## hexagonal Pd2BiSb in P-6m2
r²SCAN results
absorptive part of the interband relative permittivity at 0.5 eV: 48
absorptive part of the interband relative permittivity at 0.75 eV: 55
absorptive part of the interband relative permittivity at 1 eV: 43
absorptive part of the interband relative permittivity at 1.25 eV: 34
absorptive part of the interband relative permittivity at 1.5 eV: 25
absorptive part of the interband relative permittivity at 2 eV: 13

## tetragonal Sc3Cu2Au in P4/mmm
r²SCAN results
absorptive part of the interband relative permittivity at 3 eV: 7.9
absorptive part of the interband relative permittivity at 5 eV: 9.2

## tetragonal MgTi2Ni2 in P4/mbm
r²SCAN results
absorptive part of the interband relative permittivity at 0.5 eV: 82
absorptive part of the interband relative permittivity at 0.75 eV: 46
absorptive part of the interband relative permittivity at 1 eV: 35
absorptive part of the interband relative permittivity at 1.25 eV: 29
absorptive part of the interband relative permittivity at 1.5 eV: 25
absorptive part of the interband relative permittivity at 2 eV: 25

## La4CuGa3 in P4/mmm
r²SCAN results
absorptive part of the interband relative permittivity at 0.5 eV: 36
absorptive part of the interband relative permittivity at 0.75 eV: 36
absorptive part of the interband relative permittivity at 1 eV: 44
absorptive part of the interband relative permittivity at 1.25 eV: 35
absorptive part of the interband relative permittivity at 1.5 eV: 33
absorptive part of the interband relative permittivity at 2 eV: 25

## rhombohedral NaYbSe2 in R-3m
r²SCAN results
absorptive part of the interband relative permittivity at 0.5 eV: 5.8
absorptive part of the interband relative permittivity at 0.75 eV: 6.5
absorptive part of the interband relative permittivity at 1 eV: 4.4
absorptive part of the interband relative permittivity at 1.25 eV: 1.9
absorptive part of the interband relative permittivity at 1.5 eV: 3.2
absorptive part of the interband relative permittivity at 2 eV: 0.73

## cubic NdOs4Sb12 in Im-3
r²SCAN results
absorptive part of the interband relative permittivity at 0.5 eV: 8.0
absorptive part of the interband relative permittivity at 0.75 eV: 2.2
absorptive part of the interband relative permittivity at 1 eV: 3.6
absorptive part of the interband relative permittivity at 1.25 eV: 20
absorptive part of the interband relative permittivity at 1.5 eV: 17
absorptive part of the interband relative permittivity at 2 eV: 16

## Gd2TcGa6 in Fm-3m
r²SCAN results
absorptive part of the interband relative permittivity at 3 eV: 18
absorptive part of the interband relative permittivity at 5 eV: 12

## orthorhombic Y4Pt3Si in Pmm2
r²SCAN results
absorptive part of the interband relative permittivity at 0.5 eV: 47
absorptive part of the interband relative permittivity at 0.75 eV: 37
absorptive part of the interband relative permittivity at 1 eV: 30
absorptive part of the interband relative permittivity at 1.25 eV: 24
absorptive part of the interband relative permittivity at 1.5 eV: 23
absorptive part of the interband relative permittivity at 2 eV: 17

## orthorhombic Hf2TaC3 in Pnma
r²SCAN results
absorptive part of the interband relative permittivity at 0.5 eV: 44
absorptive part of the interband relative permittivity at 0.75 eV: 15
absorptive part of the interband relative permittivity at 1 eV: 8.6
absorptive part of the interband relative permittivity at 1.25 eV: 6.2
absorptive part of the interband relative permittivity at 1.5 eV: 5.3
absorptive part of the interband relative permittivity at 2 eV: 5.5

## orthorhombic Sr4AgAu3 in Pmm2
r²SCAN results
absorptive part of the interband relative permittivity at 3 eV: 5.6
absorptive part of the interband relative permittivity at 5 eV: 4.2

## tetragonal URuSb2 in P4/nmm
r²SCAN results
absorptive part of the interband relative permittivity at 0.5 eV: 64
absorptive part of the interband relative permittivity at 0.75 eV: 60
absorptive part of the interband relative permittivity at 1 eV: 52
absorptive part of the interband relative permittivity at 1.25 eV: 34
absorptive part of the interband relative permittivity at 1.5 eV: 28
absorptive part of the interband relative permittivity at 2 eV: 24

## tetragonal ZrIrPt2 in P4/mmm
r²SCAN results
absorptive part of the interband relative permittivity at 3 eV: 31
absorptive part of the interband relative permittivity at 5 eV: 11

## rhombohedral Ta2GeC in R3m
r²SCAN results
absorptive part of the interband relative permittivity at 0.5 eV: 56
absorptive part of the interband relative permittivity at 0.75 eV: 36
absorptive part of the interband relative permittivity at 1 eV: 28
absorptive part of the interband relative permittivity at 1.25 eV: 31
absorptive part of the interband relative permittivity at 1.5 eV: 27
absorptive part of the interband relative permittivity at 2 eV: 20

## cubic Sc4Rh7P6 in Im-3m
r²SCAN results
absorptive part of the interband relative permittivity at 3 eV: 15
absorptive part of the interband relative permittivity at 5 eV: 8.9

## orthorhombic ZrFeGa in Imma
r²SCAN results
absorptive part of the interband relative permittivity at 3 eV: 14
absorptive part of the interband relative permittivity at 5 eV: 9.0

## tetragonal Sc2Rh4Pt2B in I4/mmm
r²SCAN results
absorptive part of the interband relative permittivity at 3 eV: 19
absorptive part of the interband relative permittivity at 5 eV: 8.9

## hexagonal Mg4IrPtGe2 in P-6m2
r²SCAN results
absorptive part of the interband relative permittivity at 0.5 eV: 12
absorptive part of the interband relative permittivity at 0.75 eV: 23
absorptive part of the interband relative permittivity at 1 eV: 16
absorptive part of the interband relative permittivity at 1.25 eV: 19
absorptive part of the interband relative permittivity at 1.5 eV: 12
absorptive part of the interband relative permittivity at 2 eV: 17

## hexagonal Zr3Co2RuGa3 in P-62m
r²SCAN results
absorptive part of the interband relative permittivity at 3 eV: 23
absorptive part of the interband relative permittivity at 5 eV: 10

## hexagonal LaAu4Zn6 in P-6m2
r²SCAN results
absorptive part of the interband relative permittivity at 0.5 eV: 104
absorptive part of the interband relative permittivity at 0.75 eV: 63
absorptive part of the interband relative permittivity at 1 eV: 45
absorptive part of the interband relative permittivity at 1.25 eV: 40
absorptive part of the interband relative permittivity at 1.5 eV: 27
absorptive part of the interband relative permittivity at 2 eV: 14

## orthorhombic Pd4Au3 in Immm
r²SCAN results
absorptive part of the interband relative permittivity at 0.5 eV: 50
absorptive part of the interband relative permittivity at 0.75 eV: 49
absorptive part of the interband relative permittivity at 1 eV: 41
absorptive part of the interband relative permittivity at 1.25 eV: 29
absorptive part of the interband relative permittivity at 1.5 eV: 22
absorptive part of the interband relative permittivity at 2 eV: 16

## orthorhombic Mg2Pd5In in Pbam
r²SCAN results
absorptive part of the interband relative permittivity at 0.5 eV: 26
absorptive part of the interband relative permittivity at 0.75 eV: 26
absorptive part of the interband relative permittivity at 1 eV: 36
absorptive part of the interband relative permittivity at 1.25 eV: 46
absorptive part of the interband relative permittivity at 1.5 eV: 37
absorptive part of the interband relative permittivity at 2 eV: 18

## tetragonal LaSc2Al in P4/mmm
r²SCAN results
absorptive part of the interband relative permittivity at 3 eV: 9.6
absorptive part of the interband relative permittivity at 5 eV: 6.0

## Pd2RhTe2 in Ibam
r²SCAN results
absorptive part of the interband relative permittivity at 0.5 eV: 55
absorptive part of the interband relative permittivity at 0.75 eV: 38
absorptive part of the interband relative permittivity at 1 eV: 29
absorptive part of the interband relative permittivity at 1.25 eV: 28
absorptive part of the interband relative permittivity at 1.5 eV: 26
absorptive part of the interband relative permittivity at 2 eV: 23

## Ca3Pt4Cd8 in Fm-3m
r²SCAN results
absorptive part of the interband relative permittivity at 0.5 eV: 131
absorptive part of the interband relative permittivity at 0.75 eV: 46
absorptive part of the interband relative permittivity at 1 eV: 29
absorptive part of the interband relative permittivity at 1.25 eV: 20
absorptive part of the interband relative permittivity at 1.5 eV: 14
absorptive part of the interband relative permittivity at 2 eV: 11